Simulation summary

According to HSE, O substituting for F (1-fold site) in PdF4 in Fdd2 (3.12% O) (remark: doubtful) has a theoretical largest gap near EF of 2.241 eV, a theoretical electronic gap between occupied and empty levels of 2.241 eV, a total spin magnetic moment of the cell of 1 μB and a largest local magnetic moment (spin contribution) of 0.886 μB.
At the GGA-PBEsol level, a neutral Cu vacancy (site 1 of 5) in Cu14ZnIn in P4/mmm (32-atom cell, from the pure elements) shows a defect formation enthalpy ΔHf of 1.24 eV.